compound; symmetry; system; theory; density of states within about 0.2 eV of the Fermi level [states/eV per atom]; spin polarisation near the Fermi level [%]; largest spin moment on one atom [μB]; experimental value
FeAuSi2; Pmn21; -; GGA-PBE; 0.248; 41.41; 1.091; -
Fe3Ni2; Fmmm; biaxially strained by +1% in the (001) plane; LDA (VWN); 1.150; -6.85; 2.340; unstrained Fe0.6Ni0.4 (alloy, Fm-3m): ordered moment 2.44 μB (polycrystal, for Fe, 298 K, disordered, neutron scattering)